First-principles data

Formula, Symmetry, Case, Theory, Remark, Result, experiment
Ta3NbN4O4, "Cm, monoclinic", -, r²SCAN, -, lattice constant a 13.05 Å; lattice constant b 3.858 Å; c 6.733 Å, -
V2CoNiSi2, "P-4m2, tetragonal", "neutral Si antisite on the Ni site (Si_Ni), 24-atom host supercell, chemical potentials taken from the elemental phases", SevenNet-0 (machine-learned potential), -, defect formation enthalpy ΔHf 0.77 eV, -
MoVS2Se2, "P-6m2, hexagonal", "neutral Mo antisite on the vanadium site (Mo_V), 24-atom host supercell", r²SCAN, doubtful, density of states within about 0.4 eV of the Fermi energy 0.289 states/eV per atom; spin polarization P close to the Fermi level -29.19 %, -
CsCl-type CoFe, -, -, PW91, -, density of states within about 0.4 eV of the Fermi energy 0.786 states/eV per atom; spin polarization P close to the Fermi level -62.10 %; largest on-site spin moment 2.682 Bohr magnetons, "ordered moment = 3.05 μB (ordered CsCl type, for Fe, approximate)"
W2S2SeTe, "P3m1, trigonal", "neutral W vacancy (V_W) (next to 3 S and 3 Se), 24-atom host supercell", rev-vdW-DF2, doubtful, net magnetic moment of the simulation cell (spin only) 0.421 Bohr magnetons; largest on-site spin moment 0.056 Bohr magnetons, -
SnSi5C4Ge2, "P3m1, trigonal", -, PW91, -, density of states within about 0.4 eV of the Fermi energy 0.149 states/eV per atom, -
cubic AlF3, -, "neutral F self-interstitial (F_i), 32-atom host supercell", revPBE, doubtful, net magnetic moment of the simulation cell (spin only) 1 Bohr magnetons, -
Zn4ZrP2As2, "P4/mmm, tetragonal", -, PBE, -, lattice constant a 3.970 Å; c 11.49 Å, -
Fe2CoNi2, "I4/mmm, tetragonal", "(110) slab, thickness t = 7.0 Å", PBE, -, density of states within about 0.2 eV of the Fermi energy 1.130 states/eV per atom; spin polarization P close to the Fermi level -69.71 %; largest on-site spin moment 2.988 Bohr magnetons, -
halite (NaCl), -, -, HSE06@PBE, -, calculated band gap Eg 6.49 eV, "band gap = 8.5 eV (rock-salt, approximate)"
Al4Ta3NbO16, Immm, -, r²SCAN, -, E_form -3.17 eV per atom, -
Cd2ZnS2Se, "I-4m2, tetragonal", "(100) slab, thickness t = 4.1 Å", r2SCAN+D4, -, electron affinity χ 3.53 eV, -
YScInN3, "C2/m, monoclinic", -, PBEsol, -, average volume per atom 12.7 Å³ per atom, -
MgCd2Zn3O6, "P3m1, trigonal", "neutral O vacancy (V_O) (site 2 of 6), 36-atom host supercell, chemical potentials taken from the elemental phases", SevenNet-0 (machine-learned potential), -, defect formation enthalpy ΔHf 3.87 eV, -
InTaS2Se2, "P2_1/c, monoclinic", "(001) slab, thickness t = 6.3 Å", r²SCAN, -, VBM depth below vacuum 5.96 eV, -
In2NP, "R3m, rhombohedral", "(11-20) slab, thickness t = 3.8 Å", r²SCAN, -, electron affinity χ 3.82 eV, -
CdZn5O6, "P3m1, trigonal", -, LDA+U, -, calculated largest energy gap near the Fermi level 0.272 eV; calculated electronic gap between occupied and empty levels 0.272 eV, -
V3Co, Pm-3n, "neutral Co vacancy, 32-atom cell", PBEsol, -, density of states within about 0.4 eV of the Fermi energy 1.091 states/eV per atom, -
InGaNAs, -, "(11-20) film, about 8 Å thick (on the ordered crystal's own axes)", PBE, -, lattice constant a 6.271 Å; lattice constant b 6.594 Å; average nearest-neighbor distance 2.097 Å; z_max − z_min of the atomic positions 6.845 Å, -
chalcopyrite AgGaTe2, -, "(110) slab, thickness t = 4.4 Å", PBE, -, calculated band gap Eg 1.84 eV, "bulk AgGaTe2 (chalcopyrite, I-42d): band gap = 1.31 eV (300 K, direct)"
MoRuNi, "C2/m, monoclinic", -, PET-OMat-S (machine-learned potential), -, E_form 0.07 eV per atom, -
AlBN2, "P3m1, trigonal", -, HSE06, -, calculated band gap Eg 5.51 eV, -
Zr3C2N, P-31m, "(10-10) surface, 9.7 Å film", r²SCAN, -, density of states within about 0.2 eV of the Fermi energy 0.378 states/eV per atom, -
Au2Ni3Sn2, "C2/m, monoclinic", -, PBE, -, density of states within about 0.2 eV of the Fermi energy 0.675 states/eV per atom, -